Computed values

r²SCAN gives CuCo<sub>2</sub>Y<sub>2</sub> (C2/c) an average Y Bader charge of 1.49 e, an average Co Bader charge of -1.04 e and an average Cu Bader charge of -0.89 e.
r²SCAN+U predicts that 9R-cesium nickel fluoride has an electron effective mass of 24.00 mₑ.
r²SCAN+rVV10 gives ordered Sr<sub>0.5</sub>Ca<sub>0.5</sub>At<sub>2</sub> (P2/m) a closest Ca–At contact distance of 3.24 Å and a closest Sr–At contact distance of 3.36 Å.
r²SCAN gives Ir<sub>2</sub>RhLa<sub>6</sub> (C2/c) a closest La–Ir contact distance of 2.79 Å and a closest La–Rh contact distance of 2.79 Å.
r²SCAN predicts that Al<sub>4</sub>Zn<sub>3</sub>Ba (P4/mmm) has a Fermi-level density of states of 0.29 per eV per atom.
HSE06 gives InMn<sub>2</sub>AgSe<sub>4</sub> (I-42m) a calculated minimum vertical gap between the valence and conduction bands of 2.16 eV.
r²SCAN+rVV10 gives AuK<sub>3</sub>Cl<sub>6</sub> (P2<sub>1</sub>/c) an energy above hull (E<sub>hull</sub>) of 32 meV per atom, a cohesive energy per atom of 3.03 eV/atom, a density ρ of 3.16 g/cm^3 and an E<sub>form</sub> (SOC) of -1.587 eV/atom.
r²SCAN+rVV10 predicts that TbSm<sub>2</sub>Cs<sub>3</sub>S<sub>6</sub> (C2/m) has an enthalpy of formation of -2.16 eV/atom.
r²SCAN gives Mg2Ag5Ga4 (Immm) a ratio of absorption cross-section to particle volume for a small sphere suspended in water at wavelengths of 400 to 700 nm of 13 μm²/μm³ and a ratio of absorption cross-section to particle volume for a small sphere suspended in water at wavelengths of 700 to 1350 nm of 3.5 μm²/μm³.
r²SCAN predicts that In<sub>4</sub>Ti<sub>2</sub>Hf<sub>3</sub> (C2/m) has a V<sub>zz</sub>(Ti) of -3.64 ×10²¹ V/m², a quadrupole asymmetry parameter for titanium of 0.87, a magnitude of the Ti quadrupole coupling constant of 21.8 MHz and a position of the highest-frequency peak in the titanium NQR spectrum of 4.28 MHz.
r²SCAN+rVV10 predicts that Sc2ZrTe4 (C2/m) has a bandgap calculated with spin–orbit coupling (SOC) of 0.00 eV.
r²SCAN+rVV10 gives YPSe<sub>3</sub>S (P-1) a mean Y Bader volume of 15.4 Å3, a mean P Bader volume of 13.1 Å3, a mean Se Bader volume of 32.2 Å3 and a mean S Bader volume of 31.6 Å3.
r²SCAN+U+rVV10 gives CuAgCl<sub>4</sub> (C2/c) a mean Ag Bader volume of 17.2 Å3, a mean Cu Bader volume of 11.2 Å3 and a mean Cl Bader volume of 27.4 Å3.
r²SCAN+rVV10 predicts that PdFr<sub>2</sub>I<sub>2</sub>Cl<sub>4</sub> (I4/mmm) has a mean Fr Bader volume of 41.0 Å3, a mean Pd Bader volume of 15.5 Å3, a mean I Bader volume of 40.6 Å3 and a mean Cl Bader volume of 29.3 Å3.
r²SCAN predicts that RhBiSe (P2<sub>1</sub>3) has an energy above hull (E<sub>hull</sub>) of 0.0 meV per atom, a cohesive energy per atom of 3.89 eV/atom, a density ρ of 10.19 g/cm^3 and an E<sub>form</sub> (SOC) of -0.440 eV/atom. In experiments on RhBiSe (P213), the density is 10.47 g/cm³ (pyrite type, 298 K, ordered, X-ray density).
r²SCAN predicts that CaMg4Pt2 (P42/mnm) has a Fermi-level density of states of 0.40 per eV per atom.